Calculated properties

| formula | case | functional | remark | mean Born effective charge of H along a [e] | mean Born effective charge of H along b [e] | mean Born effective charge of H along c [e] |
|---|---|---|---|---|---|---|
| SrTiO3 (perovskite, 4 f.u.) with Ga-for-Ti substitution (×1) and interstitial H (×1) | lowest arrangement found, stress-free, space group Pm, pseudocubic axes a ≤ b ≤ c | PBEsol on r2SCAN+rVV10 geometries | not checked against measurements | 0.62 | 0.34 | 0.78 |
| SrTiO3 (perovskite, 8 f.u.) with Al-for-Ti substitution (×1) and interstitial H (×1) | lowest arrangement found, stress-free, space group P1, pseudocubic axes a ≤ b ≤ c | PBEsol on r2SCAN+rVV10 geometries | not checked against measurements | 0.64 | 0.81 | 0.37 |